DFT results

According to Boltzmann equation in PET-MAD, on a structure that the potential relaxed and DFT didn't, ZnAl4As4Se (space group R3m) (temperature: 300) has an average κL at 300 K (MLIP, BTE) of 23.71 W/mK, a phonon thermal conductivity in the direction of highest conductivity at 300 K from Boltzmann transport calculations with an ML potential of 27.20 W/mK, a lattice thermal conductivity along the least conductive direction at 300 K (BTE, machine-learned potential) of 16.74 W/mK, a MLIP-based Boltzmann-transport lattice thermal conductivity anisotropy (highest/lowest direction) at 300 K of 1.63, a mean lattice contribution to the thermal conductivity at 300 K with all elements monoisotopic (Boltzmann equation, machine-learnt potential) of 24.14 W/mK and a mean ratio of phonon linewidth to phonon frequency at 300 K from the Boltzmann equation with MLIP force constants of 0.58 %.
At the Boltzmann equation in PET-MAD, on a structure that the potential relaxed and DFT didn't level, ordered Mg₀.₅Hg₀.₅Au₂O₄ (space group P2/c) (temperature: 300) shows an average κL at 300 K (MLIP, BTE) of 2.12 W/mK, a phonon thermal conductivity in the direction of highest conductivity at 300 K from Boltzmann transport calculations with an ML potential of 2.21 W/mK, a lattice thermal conductivity along the least conductive direction at 300 K (BTE, machine-learned potential) of 2.06 W/mK, a MLIP-based Boltzmann-transport lattice thermal conductivity anisotropy (highest/lowest direction) at 300 K of 1.08, a mean lattice contribution to the thermal conductivity at 300 K with all elements monoisotopic (Boltzmann equation, machine-learnt potential) of 2.13 W/mK and a mean ratio of phonon linewidth to phonon frequency at 300 K from the Boltzmann equation with MLIP force constants of 3.43 %.
According to Boltzmann equation in PET-MAD, on a structure that the potential relaxed and DFT didn't, ordered Sn₀.₅Ge₀.₅Te (space group R3m) (temperature: 300) has an average κL at 300 K (MLIP, BTE) of 1.57 W/mK, a phonon thermal conductivity in the direction of highest conductivity at 300 K from Boltzmann transport calculations with an ML potential of 1.79 W/mK, a lattice thermal conductivity along the least conductive direction at 300 K (BTE, machine-learned potential) of 1.15 W/mK, a MLIP-based Boltzmann-transport lattice thermal conductivity anisotropy (highest/lowest direction) at 300 K of 1.56, a mean lattice contribution to the thermal conductivity at 300 K with all elements monoisotopic (Boltzmann equation, machine-learnt potential) of 1.59 W/mK and a mean ratio of phonon linewidth to phonon frequency at 300 K from the Boltzmann equation with MLIP force constants of 3.03 %.
According to Boltzmann equation in PET-MAD, on a structure that the potential relaxed and DFT didn't, LiSrAs (space group P6̄m2) (temperature: 300, grain: 50) has an average κL at 300 K (MLIP, BTE) of 4.31 W/mK, a phonon thermal conductivity in the direction of highest conductivity at 300 K from Boltzmann transport calculations with an ML potential of 4.70 W/mK, a lattice thermal conductivity along the least conductive direction at 300 K (BTE, machine-learned potential) of 4.12 W/mK, a MLIP-based Boltzmann-transport lattice thermal conductivity anisotropy (highest/lowest direction) at 300 K of 1.14, a mean lattice contribution to the thermal conductivity at 300 K with all elements monoisotopic (Boltzmann equation, machine-learnt potential) of 4.36 W/mK and a mean ratio of phonon linewidth to phonon frequency at 300 K from the Boltzmann equation with MLIP force constants of 1.31 %.